DFT results

crystal & system & functional & remark & areal number density of film Mg to electrode V contacts [per nm²] & length of the shortest contact between magnesium in the film and vanadium in the electrode [Å] & mean separation of film Mg and electrode V atoms in contact across the interface [Å] \\
\hline
wurtzite Zn$_{0.67}$Mg$_{0.33}$O(0001) film sandwiched between N-terminated VN(111) electrodes under short-circuit conditions & single-domain film 8 cation planes thick, atomically sharp contacts, less abundant cation ordered in zigzag chains, rock-salt VN strained to match the film, interface at the tail of the polarization vector & r2SCAN+rVV10 & not checked against measurements; an electrode reconstructed & 3.7 & 3.22 & 3.22 \\